According to r2SCAN, an O atom (bonded to 2 In, 1 Ga and 1 Zn; 3.33 Å from the defect) at an O vacancy holding two H (charge +2; as one H on metal and a hydroxyl; the missing O was bonded to 3 In and 1 Ga; nearest metals Ga at 1.8 Å, In at 2.2 Å, In at 2.5 Å, In at 2.8 Å and In at 3.6 Å) in amorphous In-Ga-Zn oxide (In:Ga:Zn = 10:1:1) (remark: not checked against measurements; a learned potential made the glass; includes a lasting rearrangement of the glass; without the cell's charged background, about 0.2 eV higher per unit of positive charge; with the core hole its sign may differ) has an initial-state chemical shift of the O 1s binding energy from its mean in the defect-free film of 0.44 eV and an initial-state ΔBE(O 1s) vs. the same atom without the defect of -0.15 eV.